Simulation summary

BaHf2KPb2S12TaTi (P1, no. 1) by DFT (r2SCAN) => volume 23 Å³ per atom
ordered In0.125Al0.875N (Cm, no. 8) by hybrid DFT (HSE06) => volume 11 Å³ per atom